DFT results

Compound	Space group	Case	Theory	Remark	Result
In-Ga-Zn oxide (amorphous, 2:1:3 metal atomic ratio)	-	Zn atom (bonded to 5 O at 1.99 to 2.49 Å), defect-free quenched configuration #1	DFT-r2SCAN	such values missed their lab check; a learned potential made the glass	⁶⁷Zn C_Q -20.2 MHz; EFG tensor asymmetry 0.10
TiSi2	Fddd	interstitial N, under 1 bar of N2, if no compound forms	PBEsol on rescaled r2SCAN geometries	not checked against measurements	log10 of the nitrogen solubility (atoms per host atom) at 100 °C -11.5; log10 of the nitrogen solubility (atoms per host atom) at 400 °C -8.5; log10 of the nitrogen solubility (atoms per host atom) at 800 °C -7.0